DFT results

Ge9Si (R3m, rhombohedral), -3.6% (0001) biaxial strain, out-of-plane dimension fixed by LDA => strain energy 38.13 meV per atom, average in-plane stress (tensile positive) -8.549 GPa
Ti3NiSi4 (Pm), +1.5% uniaxial strain along [001] by PBE => maximum first-shell bond length around titanium 3.286 Å, mean transverse strain ε_trans -0.522 %
Li3Co3TeO8 (C2/m, monoclinic) by PBE+U => cell volume per atom 11 Å^3/atom
matlockite-type BaFCl, +2.4% (001) biaxial strain, out-of-plane dimension fixed by PET-OMat-S (machine-learned potential) => strain energy 7.333 meV per atom, average in-plane stress (tensile positive) 1.891 GPa
TiSiO4 (Cmmm, orthorhombic), +0.5% (010) biaxial strain by PBE => lowest zone-center optical phonon frequency (negative if imaginary) -85.72 cm-1
Mg2InGa3O8 (R-3m), +1.6% biaxial strain in the (0001) plane by MACE-MPA-0 (machine-learned potential) => cell volume per atom 12 Å^3/atom
AgIn intermetallic (P-6m2, hexagonal), +2% (11-20) biaxial strain, out-of-plane dimension fixed by PBEsol => average nearest-neighbor distance ⟨dNN⟩ 2.959 Å, d_min(Ag–first shell) 2.959 Å, maximum first-shell bond length around silver 3.238 Å
Hf3VCN3 (I4mm, tetragonal), -0.5% (001) biaxial strain by PBE (remark: doubtful) => strain component in the direction normal to (001) 0.277 %
YAl4BN6 (P3m1) by PBEsol => cell volume per atom 11 Å^3/atom
half-Heusler ZrNiSn, +1% (001) biaxial strain by PBEsol => crystal density 7.864 g cm⁻³, average nearest-neighbor distance ⟨dNN⟩ 2.641 Å, d_min(Sn–first shell) 2.641 Å, maximum first-shell bond length around tin 2.641 Å, strain component in the direction normal to (001) -0.547 % [measured: unstrained ZrNiSn (MgAgAs type, F-43m): density 7.81 g/cm³ (X-ray density, X-ray powder diffraction)]
IrCo3Si4 (iridium cobalt silicide) (R3, rhombohedral), -1% strain applied along the [0001] axis by SevenNet-0 (machine-learned potential) => lowest zone-center optical phonon frequency (negative if imaginary) 123.6 cm-1
SnO (tin oxide), atomically thin sheet, uniaxially strained by -3% along a shortest lattice vector by PBEsol => conduction-band effective mass 0.98 m0
GeSc3SbS7 (P3m1, trigonal) by PET-OMat-S (machine-learned potential) (remark: doubtful: it includes the strain energy of another functional's geometry) => formation energy from the elements -1.2 eV atom⁻¹
MgCdSnGeO6 (R3), -1.5% biaxial strain in the (0001) plane by r2SCAN => conduction-band effective mass 0.26 m0
NiCdO4 (Imma), at 9 GPa by PBEsol => maximum first-shell bond length around nickel 1.871 Å, dilatation ΔV/V -18.45 %
Rb4NiBi2 (C2221) by PBE => maximum spin magnetic moment on a single atom 0.860 μB